| compound | symmetry | case | functional | remark | E_form of the lowest-energy stoichiometric antisite pair [eV] |
|---|---|---|---|---|---|
| Na10TaGaP6 | P21/c, #14 | - | DFT-r2SCAN | - | 0.04 |
| full-Heusler Co2HfGa | - | elements: metals | DFT-r2SCAN | - | 2.22 |
| RuTeSe | Pmn21, #31 | - | DFT-r2SCAN | - | 4.81 |
| LuPd7 | Fm-3m, #225 | elements: metals | DFT-r2SCAN | - | 0.25 |
| Fe2Pd | Fd-3m | elements: metals | DFT-r2SCAN | - | 1.03 |
| full-Heusler Co2TaSi | - | elements: metals | DFT-r2SCAN | - | 0.58 |
| Ni4Pt7 | P-1, #2 | - | DFT-r2SCAN | - | -0.03 |
| Ag2HfO3 | P31m, #157 | elements: metals | DFT-r2SCAN | - | 3.07 |
| RbNbSe2 | P63/mmc, #194 | elements: metals | r2SCAN+rVV10 | - | 7.12 |
| Cu2BeSnS4 | I-42m, #121 | - | DFT-r2SCAN | - | 0.27 |
| LiNiVO4 | Imma | elements: metals | r2SCAN+U | - | 0.14 |
| NaInTe2 | I4/mcm, #140 | elements: metals | r2SCAN+rVV10 | - | 1.98 |
| ScNi3 | P-4m2 | elements: metals | DFT-r2SCAN | - | 0.17 |
| SmPtSb | F-43m | elements: metals | DFT-r2SCAN | another defect is cheaper | 5.75 |
| Ho4HgS2 | Cmcm, #63 | - | DFT-r2SCAN | - | 3.46 |
| Li6Cu7 | R-3m, #166 | elements: metals | DFT-r2SCAN | - | 0.16 |
| Co7Al3 | C2/m, #12 | - | DFT-r2SCAN | - | 0.02 |
| SmMgSb | I4/mmm | elements: metals | DFT-r2SCAN | - | 2.01 |
| ScCu2Si2 | I4/mmm, #139 | elements: metals | DFT (LDA) | - | 1.46 |
| RbCu2VS4 | Ama2 | elements: metals | DFT-r2SCAN | - | 2.48 |
| CsTh2As2P | P-3m1, #164 | elements: metals | DFT-r2SCAN | - | 4.53 |
| HfMnP | Pnma, #62 | elements: metals | DFT-r2SCAN | - | 2.85 |
| In2AsP | I-42d, #122 | elements: metals | r2SCAN+rVV10 | - | 3.14 |
| L12 yttrium trialuminide | - | elements: metals | DFT-r2SCAN | - | 3.49 |
| Mn2ScSbO6 | C2/c | elements: metals | r2SCAN+U | - | 0.41 |
| half-Heusler ScPtSb | F-43m | elements: metals | DFT-r2SCAN | - | 4.89 |
| Mn3B4 | Immm, #71 | elements: metals | DFT-r2SCAN | another defect is cheaper | 5.63 |
| GdTiNbO6 | Pna21 | - | DFT-r2SCAN | - | 0.23 |
| Ca5Ge2Po2 | Cmce | elements: metals | DFT-r2SCAN | - | 2.13 |
| NaGaTe2 | I4/mcm, #140 | elements: metals | DFT-r2SCAN | - | 2.20 |
| erbium orthotantalate | C2/c, #15 | - | DFT-r2SCAN | - | 2.34 |
| Sr8Mn2FeN8 | C2/m, #12 | - | DFT-r2SCAN | - | 0.77 |